Computed values

crystal; space group; case; theory; remark; result
cubic silicon; #227; Ir dopant at an Si lattice site, 1/2⟨110⟩{001} Lomer edge dislocation,, Burgers vector 1/2⟨110⟩, line along ⟨110⟩, glide plane (001), core structure: 5/7 ring, one defect per 15.4 Å of line; r2SCAN; "this method missed its lab check; may be much too strong, as the cell's other dislocations add to the shear; the crystal between the cell's cores is strongly sheared"; "binding energy to the dislocation (positive if they attract, Fermi level at mid-gap, charge -1 at the core and +1 in the bulk) 0.72 eV; binding energy to the dislocation (positive if they attract, charge +1) 0.29 eV; binding energy to the dislocation (positive if they attract, charge 0) 0.60 eV; binding energy to the dislocation (positive if they attract, charge -1) 1.15 eV"
cubic gallium antimonide; #216; C_Sb substitutional defect at a 90° Shockley partial with Ga core, Burgers vector 1/6⟨112⟩, line along ⟨110⟩, glide plane (111), core structure: glide set, with the double-period reconstruction, one defect per 17.3 Å of line; r2SCAN; "this method missed its lab check in Si; includes the potential of a charged line, which depends on the cell"; "binding energy to the dislocation (positive if they attract, Fermi level 0.07 eV above the valence band) 0.32 eV; binding energy to the dislocation (positive if they attract, Fermi level 0.37 eV above the valence band) 0.20 eV"
cubic gallium arsenide; #216; Cu substituting for Ga at an undissociated screw dislocation, Burgers vector 1/2⟨110⟩, line along ⟨110⟩, core structure: glide set, reconstructed with a double period, one defect per 16.0 Å of line; dielectric-dependent r2SCAN hybrid on r2SCAN geometries; the same calculation in r2SCAN missed its lab check in Si; binding energy to the dislocation (positive if they attract, Fermi level at mid-gap, charge 0 at the core and -2 in the bulk) 0.67 eV
hexagonal silicon carbide; #186; interstitial fluorine at the basal 90° Shockley partial with an carbon core, 4H polytype, Burgers vector 1/3⟨1-100⟩, line along ⟨11-20⟩, glide plane (0001), core structure: glide set, with the double-period reconstruction, one defect per 12.3 Å of line; HSE06 on r2SCAN geometries; the same calculation in r2SCAN missed its lab check in Si; "binding energy to the dislocation (positive if they attract, Fermi level at mid-gap, charge 0 at the core and -1 in the bulk) 2.05 eV; binding energy to the dislocation (positive if they attract, charge +1) 2.76 eV; binding energy to the dislocation (positive if they attract, charge -1) 1.70 eV"
AlSb; F-43m; Au on Al's site at the Al core of the 90° Shockley partial, Burgers vector 1/6⟨112⟩, line along ⟨110⟩, glide plane (111), core structure: glide set, with the double-period reconstruction, one defect per 17.5 Å of line; HSE06 on r2SCAN geometries; the same calculation in r2SCAN missed its lab check in Si; "binding energy to the dislocation (positive if they attract, Fermi level at mid-gap, charge 0 at the core and -2 in the bulk) 1.07 eV; binding energy to the dislocation (positive if they attract, charge 0) 1.72 eV; binding energy to the dislocation (positive if they attract, charge -2) -0.15 eV"
cubic zinc selenide; #216; interstitial Cu at the core of the 30° Shockley partial dislocation with Zn core atoms, Burgers vector 1/6⟨112⟩, line along ⟨110⟩, glide plane (111), core structure: glide set, unreconstructed, one defect per 16.0 Å of line; dielectric-dependent r2SCAN hybrid on r2SCAN geometries; "the same calculation in r2SCAN missed its lab check in Si; only the best place tried, as it's hardly bound or is repelled; includes the potential of a charged line, which depends on the cell"; binding energy to the dislocation (positive if they attract, charge +1) -0.06 eV
cubic boron arsenide; #216; O_As substitutional defect at a 30° Shockley partial with B core, Burgers vector 1/6⟨112⟩, line along ⟨110⟩, glide plane (111), core structure: glide set, with its core atoms paired along the line, one defect per 13.5 Å of line; r2SCAN; this method missed its lab check in Si; "binding energy to the dislocation (positive if they attract, Fermi level 0.11 eV above the valence band) 1.71 eV; binding energy to the dislocation (positive if they attract, Fermi level 0.7 eV above the valence band) 1.50 eV"
cubic germanium; #227; Al substituting for Ge at an undissociated screw dislocation, Burgers vector 1/2⟨110⟩, line along ⟨110⟩, core structure: glide set, reconstructed with a double period, one defect per 16.1 Å of line; HSE06 on r2SCAN geometries; "the same calculation in r2SCAN missed its lab check in Si; an electronic state is unsure"; binding energy to the dislocation (positive if they attract, charge -1) 0.22 eV
hexagonal aluminum nitride; #186; Sn_Al at an a-type edge threading dislocation, Burgers vector 1/3⟨11-20⟩, line along [0001], glide plane (1-100), core structure: 4 ring, one defect per 10.0 Å of line; r2SCAN; "this method missed its lab check in Si; the clean core has a lower form, which was corrected for; the core shifts or is rebuilt, so it depends on the defects' spacing"; "binding energy to the dislocation (positive if they attract, Fermi level at mid-gap, charge -1 at the core and +1 in the bulk) 2.10 eV; binding energy to the dislocation (positive if they attract, charge +1) 1.61 eV; binding energy to the dislocation (positive if they attract, charge 0) 3.26 eV; binding energy to the dislocation (positive if they attract, charge -1) 5.03 eV"
Ta; Im-3m; In on Ta's site at the 1/2⟨111⟩ 71° mixed dislocation, Burgers vector 1/2⟨111⟩, line along ⟨111⟩, glide plane (110), one defect per 8.5 Å of line; PBEsol; the same calculation in r2SCAN missed its lab check; binding energy to the dislocation (positive if they attract) 0.11 eV
cubic silver; #225; In_Ag at the 1/2⟨110⟩ edge dislocation, b = 1/2⟨110⟩, line direction ⟨112⟩, slip plane (111), defect spacing of 9.9 Å along the line; PBEsol; the same calculation in r2SCAN missed its lab check; binding energy to the dislocation (positive if they attract) 0.11 eV
cubic gallium phosphide; #216; Ga vacancy at the P-type core of the pure-edge Lomer dislocation, Burgers vector 1/2⟨110⟩, line along ⟨110⟩, glide plane (001), core structure: 5/7 ring, one defect per 15.4 Å of line; dielectric-dependent r2SCAN hybrid on r2SCAN geometries; "the same calculation in r2SCAN missed its lab check in Si; may be much too strong, as the cell's other dislocations add to the shear; includes the potential of a charged line, which depends on the cell; the crystal between the cell's cores is strongly sheared"; binding energy to the dislocation (positive if they attract, Fermi level at mid-gap, charge -1 at the core and -2 in the bulk) 2.29 eV
ZnS; F-43m; P on S's site at the S core of the 30° Shockley partial, Burgers vector 1/6⟨112⟩, line along ⟨110⟩, glide plane (111), core structure: glide set, unreconstructed, one defect per 15.2 Å of line; dielectric-dependent r2SCAN hybrid on r2SCAN geometries; "the same calculation in r2SCAN missed its lab check in Si; includes the potential of a charged line, which depends on the cell"; binding energy to the dislocation (positive if they attract, Fermi level at mid-gap, charge +1 at the core and -1 in the bulk) 0.95 eV
CdTe; F-43m; Na on Cd's site at the Cd core of the Frank partial of interstitial type, Burgers vector 1/3⟨111⟩, line along ⟨110⟩, fault plane (111), lowest core structure found, one defect per 18.5 Å of line; r2SCAN; "this method missed its lab check in Si; the core shifts or is rebuilt, so it depends on the defects' spacing; includes the potential of a charged line, which depends on the cell"; "binding energy to the dislocation (positive if they attract, Fermi level 65% of the way up the gap, charge +1 at the core and -1 in the bulk) 1.19 eV; binding energy to the dislocation (positive if they attract, charge -1) 0.77 eV"
hexagonal cobalt; #194; Sb at an Co lattice site, (0001)⟨11-20⟩ edge dislocation,, dislocation with 1/3⟨11-20⟩ Burgers vector on the (0001) slip plane, line parallel to ⟨1-100⟩, supercell length 8.7 Å per defect along the line; RPBE; the same calculation in r2SCAN missed its lab check in other metals; binding energy to the dislocation (positive if they attract) 0.51 eV
cubic indium phosphide; #216; As_P substitutional defect at a 30° Shockley partial with In core, Burgers vector 1/6⟨112⟩, line along ⟨110⟩, glide plane (111), core structure: glide set, with its core atoms paired along the line, one defect per 16.7 Å of line; HSE06 on r2SCAN geometries; the same calculation in r2SCAN missed its lab check in Si; binding energy to the dislocation (positive if they attract, charge 0) 0.11 eV